ωB97X-D3(BJ) run on gas-phase TS for protolytic formation of SiH2F2 from SiH2ClF and HF with release of HCl, singlet-state reaction finished: modulus of the imaginary frequency ω‡ = 240 cm-1, Hirshfeld charge of the first reactant fragment = -0.11 e
BEEF-vdW on rev-vdW-DF2 geometries run on bare m-HfO2(001) surface, ordered monolayer of the carboxylic acid C12H25NO2 (R-COOH → RCOO* + H*, R = 11-aminoundecyl, H* on a surface anion) (remark: not checked against measurements; the surface may rebuild to a lower form; a small difference, which magnifies errors; at one density or more, includes a rearrangement of the surface) finished: reaction energy ΔE_r per molecule inserted into the monolayer (from 2.53 to 3.79 molecules/nm², negative if downhill) = -2.0 eV
HSE06-D3(BJ)//r2SCAN+rVV10 run on otherwise Cl-covered Ge(001)-2×1, reaction Ge2H6(g) → Ge2H5* + H* (dissociative adsorption) at the two atoms of one dimer (bare Ge and bare Ge), 2.56 nm² cell (remark: not checked against measurements) finished: adsorption energy prior to reaction, negative for binding = -1.00 eV, E_rxn (product vs. separated reactants) = -2.09 eV
r2SCAN on HSE06 geometries run on 4H-silicon carbide, Cl-N pair (Cl_C–N_C), 4H polytype, charge -1, spin 1/2, on the hexagonal site of C and the hexagonal site of C, about C1 symmetry, nucleus: C with 4 Si at 1.88 to 1.89 Å, 4.42 Å from the atom with the most spin (remark: in a test radical the isotropic part was over 25% off the all-electron value) finished: ¹³C Fermi contact term a = 24.0 MHz, anisotropic ¹³C HFC A_aniso (A∥ = A_iso + 2A_aniso) = 1.45 MHz
PBE0-D3(BJ)/SMD//B3LYP-D4 run on the aqueous cleavage of the Si-O bond of SiF3-OHf(OH)3 (a cluster model of a silicate of Hf) by H3PO4, 3 further explicit waters, etchant at 1 mol/L, associative path (remark: this method missed its lab check; the change with temperature is unreliable; the metal has fewer neighbors than in many solids, so may react far more easily than its film; the metal may hold too few waters; forms with a further bridge, which can be much lower, were left out) finished: log10 of the Eyring rate constant per bond (s⁻¹) at 80 °C and 1 M etchant = 4.1, log10 of the Eyring rate constant per bond (s⁻¹) at 160 °C and 1 M etchant = 5.9
DFT (r2SCAN) run on an extra Pt atom in hydrogenated amorphous silicon nitride (SiN:H) with 20% H, charge +2, mean over cells' lowest sites (remark: the glass is a bond-switching model; charge or spin leaves the guest in some cells) finished: q_Bader(Pt) = -0.41 e, total magnetic moment = 0.5 μB
r2SCAN+rVV10 run on a-SiO2 slab carrying 1.4 free OH per nm² of surface, etch step (*O)2SiF2 + HF(g) + H2O(g) → (*O)SiF3 + *OH + H2O(g) (HF breaking the Si-O back bond, with H2O as the proton's relay; once the site has reacted with 1 HF), Si site with initial bond lengths Si-F 1.58, 1.58 Å and Si-O 1.59, 1.61 Å, breaking the 1.61 Å bond, 1.45 nm² cell (remark: one patch of a glass that a learned potential made; one site of one small amorphous model; other bonds change too; the surface is metastable, as it has a lower form) finished: computed electronic gap of the thin product slab (surface states included, no gas-phase products present) = 5.69 eV
TASK run on S on Si's site near the interface of pseudomorphic Si0.75Ge0.25 on Si(001), located in Si, interface 1 at a distance of 3.4 Å (remark: one site in one model; shallow levels aren't counted) finished: lowest-energy charge state with the Fermi level at the Si0.75Ge0.25 valence band edge = 2 e, stable defect charge state at E_F = E_C of Si0.75Ge0.25 = 0.00 e
DFT (r2SCAN) run on amorphous InGaZnO_x (In/Ga/Zn molar ratio 5/1/3), O atom (bonded to 1 In, 1 Ga and 2 Zn; 3.12 Å from the defect) at interstitial H (charge +1; as a hydroxyl; nearest metals Zn at 2.4 Å, Ga at 2.4 Å, In at 2.4 Å, In at 2.5 Å and Zn at 2.6 Å) (remark: not checked against measurements; a learned potential made the glass; without the cell's charged background, about 0.2 eV higher per unit of positive charge; with the core hole its sign may differ) finished: initial-state oxygen 1s core-electron binding energy minus its mean value in the film without defects = -0.04 eV, initial-state oxygen 1s core-electron binding energy minus that of the same atom without the defect = 0.15 eV
DD-r2SCAN run on α-aluminum oxide, C-Mg pair (C_Al–Mg_Al), most stable configuration of each charge state (remark: the supercell may bias an open shell's anisotropy; not checked against measurements) finished: formation energy shift per percent of tensile biaxial (001) strain, q = -1, at E_F = E_V = -43 meV/%, lowest slope of formation energy vs. tensile strain among defect orientations, uniaxial stress along [100], charge -1, Fermi level at the valence band maximum = -25 meV/%, maximum strain derivative of the defect formation energy over orientations, uniaxial tension along [100], charge state -1, Fermi level at the VBM = 2 meV/%
RPBE on rescaled r2SCAN geometries run on PtAl2 [Fm-3m], free-standing 1.15 nm diameter [100] nanowire, 36 atoms per repeat, as Al24Pt12, 300 K, current along the wire (remark: not checked against measurements; partly reconstructed from the ideal cut) finished: ballistic conductance G_b = 5.87 G₀, ballistic conductance per unit area = 0.424 ×10¹⁵ S/m², bulk-normalized ballistic conductance per area = 0.472, conductivity relative to bulk at the same constant relaxation time = 0.238
DFT (r2SCAN) run on C-type yttria, Si-vacancy pair (Si_Y–V_O), charge +2, C1 symmetry, local vibrational mode: the 4th highest of 4, mostly of atoms other than the defect's Si (remark: its lab check passed, but had no case like this) finished: Δω_harm (²⁸Si→³⁰Si at defect Si) = -2.6 cm-1
r2SCAN with a full core hole run on amorphous ternary oxide containing gallium and zinc in a mole ratio of 1 to 5, O atom (neighbours Zn at 1.90 Å (which has 4 O), Zn at 1.94 Å (4 O), Zn at 1.95 Å (4 O), Zn at 1.99 Å (4 O)), quenched structure 7, no defects, broadening of 1 eV, energy axis shifted so the ZnO peak matches experiment (remark: not checked against measurements; a learned potential made the glass) finished: cross section at the 1st of 3 maxima in the O K-edge NEXAFS spectrum = 0.77 Mb, O K-edge XANES peak height (absolute cross section, 2nd of 3 peaks) = 1.03 Mb, photoabsorption cross-section σ at the 3rd of 3 O K-edge peaks = 0.44 Mb
RPBE on r2SCAN geometries run on trigonal Ni2Al3 [P-3m1, No. 164], Ag diffusion via vacancies, substitutional on the Ni site, paired with V_Ni (remark: the same calculation in r2SCAN missed its lab check; the whole cell distorts, so it may depend on the cell's size; an upper bound) finished: activation energy of diffusion at a fixed vacancy concentration = 2.40 eV
ωB97M-V/SMD//B3LYP-D4 run on aqueous oxidation of the Si-Si bond of SiF3-SiF3 (a cluster model of silicon) by peracetic acid, with 3 extra water molecules treated explicitly, 1 mol L⁻¹ etchant, oxidation via a multistep mechanism (remark: this method missed its lab check) finished: ΔG‡ component at 25 °C from the electronic energy in vacuum = 10.0 kJ mol⁻¹, implicit solvation term in ΔG‡ (25 °C) = 13.4 kJ mol⁻¹, ZPE contribution to ΔG‡ at 25 °C = -4.4 kJ mol⁻¹, thermal enthalpy contribution to the Gibbs free energy of activation at 25 °C = 1.5 kJ mol⁻¹, entropic component of the activation free energy (−TΔS, 25 °C) = -2.9 kJ mol⁻¹
harmonic transition-state theory on RPBE//rev-vdW-DF2 run on the reaction Co(iPr-dad)2* → Co(iPr-dad)* + iPr-dad* on Co/Si-terminated CoSi(100) precovered with 3.8 I per nm², 1.56 nm² cell, iPr-dad: 1,4-diisopropyl-1,4-diazabutadiene (remark: the barrier may be too high, as the path starts above the reactants' lowest state; the search may have missed a lower arrangement of the layer; a lower path may have been missed; any barrier to entering the layer is left out; DFT didn't follow the whole path; may be too fast, as any rise to the separated fragments isn't counted) finished: log10 of the reactive sticking probability at 300 °C, assuming no blocking by the layer = -34.9
r2SCAN+rVV10 run on initially clean wurtzite ZnO (10-10) with 3.0 O per nm² replaced by Br at 2 Br per O, lateral cell area of 1.34 nm² (remark: a rebuilt layer, which a real surface needn't reach) finished: VBM of the upper half of the slab vs. vacuum = -6.43 eV, lowest unoccupied state in the upper half of the slab, referenced to the vacuum level = -4.95 eV
PBEsol on rescaled r2SCAN geometries run on orthorhombic Ni2Si (dinickel silicide) [Pnma, No. 62], interstitial B atom (B_i), a further low-energy position, B adjacent to 6 Ni and 3 Si, 1.30 Å off the closest undisplaced Si site (remark: not checked against measurements) finished: ZPE-uncorrected site energy measured from the r2SCAN-preferred boron site (coordination of 5 Ni and 3 Si) = 0.14 eV
hybrid DFT (HSE06) run on an Al vacancy near the interface of SiO2 on the polar faces of Al0.25Ga0.75N, 3.1 Å into the Al0.25Ga0.75N from interface 1, the metal face, (0001), of Al0.25Ga0.75N against SiO2, at a site bonded to 4 N (remark: one site in one model; the defect moves or rebonds away from this site; not converged with the cell's size; an unsure charge correction; this method missed its lab check) finished: thermodynamic charge-state transition energy (+4/+3) from the valence band top of Al0.25Ga0.75N = 0.28 eV, (+4/+3) charge transition level below the CBM of Al0.25Ga0.75N = 3.44 eV, ε(+4/+3) − E_VBM, a-SiO2 = 1.21 eV, E_CBM(a-SiO2) − ε(+4/+3) = 6.26 eV
RPBE run on cubic GaSb (gallium antimonide) [F-43m, No. 216], fully relaxed (001)[110] shear deformation (remark: the same calculation in r2SCAN missed its lab check) finished: theoretical shear strength at the first true-stress peak = 6.24 GPa
DFT (r2SCAN) run on amorphous Ga-Zn oxide (Ga:Zn = 1:2), O atom (bonded to 1 Ga and 2 Zn; 2.58 Å from the defect) at interstitial H (charge -1; as H on metal; nearest metals Zn at 1.6 Å, Zn at 1.7 Å, Zn at 2.3 Å, Zn at 2.5 Å and Ga at 2.9 Å) (remark: such values missed their lab check; a learned potential made the glass; usually not the lowest form at this charge) finished: oxygen-17 quadrupolar coupling C_Q = 4.36 MHz, η_Q = 0.44
r2SCAN+rVV10 run on Mo(110) with 8.0 F/nm² on the terrace, etch step *MoF5 + *F → MoF6(g) (the Mo is an adatom, and takes F from the terrace), lateral cell area of 1.12 nm² (remark: not checked against measurements) finished: energy of reaction with the products at infinite separation = 4.75 eV
DFT (r2SCAN) run on wz-GaN:Be,Si with 8.33% Be and 8.33% Si as percentages of all cation sites, no applied stress, one quasirandom Ga40Be4Si4N48 supercell, single-domain homogeneous reversal by way of the h-BN-type structure (remark: the same calculation in r2SCAN+rVV10 missed its lab check; real films switch at far lower fields) finished: intrinsic coercive field for forward switching, from the steepest slope of the energy path = 37.5 MV/cm, intrinsic coercive field from max. dE/dP along the path, backward switching = 37.2 MV/cm
PBEsol on rescaled r2SCAN geometries run on cubic NiSi2 (nickel disilicide) [Fm-3m, No. 225], free-standing (111) slab, 1.24 nm thick,, 12 atomic layers thick, terminated on each side by Si 0.78 Å above the next Ni plane before relaxation, ordered top-side N adsorption at 8×10¹⁴ atoms/cm² (remark: this method missed its lab check on elements' work functions) finished: mean work function φ (upper and lower surfaces) = 5.53 eV